## Zr2TiN (P63/mmc), face: (0 0 1)
DFT-r2SCAN results
γ_(001) for the most stable termination: 1.77 J/m2
(001) work function for the energetically most favorable termination: 4.20 eV

## Al2ZrO5 (Cmcm)
DFT-HSE06 results
calculated band gap Eg: 6.46 eV

## Mg4Mn5Te3O18 (C2/c), (10-1) surface
r2SCAN+U results
γ_surf: 0.97 J/m2

## YScN2 (R-3m), Si on Sc's site
a hydrogen-like model (on r2SCAN's band mass) results
remark: a hydrogen-like estimate
deepest defect level from the nearest band edge (HSE06): 0.00 eV
HSE06 depth of the Si donor level below the CBM: 0.00 eV

## Ba3CaRu2O9 (P63/mmc)
DFT-r2SCAN results
volumetric mass density: 6.01 g cm⁻³
E_compound − E_competing phases: -73 meV per atom
E_coh per atom: 5.47 eV per atom

## Ti15ReS32 (Cm)
DFT-r2SCAN results
calculated band gap Eg: 0.15 eV

## Th2GeI2 (R-3m)
rVV10 results
net magnetization: 0.00 Bohr magnetons per atom

## PbPo (Fm-3m)
DFT-HSE06 results
calculated minimum direct energy gap: 0.65 eV

## Mg5NbRh6 (P-3m1), (01-13) surface
DFT-r2SCAN results
γ_surf: 1.94 J/m2

## sulvanite-type copper tantalum selenide(100) surface
the study of adsorption in HSE06+D4 (starting from r2SCAN+rVV10's structures) results
E_ads(H) from HSE06+D4: 0.90 eV

## MgPt (P213)
DFT-r2SCAN results
average volume per atom: 16.0 Å3/atom

## Ba2LuBiO6 (R-3)
DFT-r2SCAN results
self-trapped electron level depth: 1.13 eV
electron self-trapping energy: 0.20 eV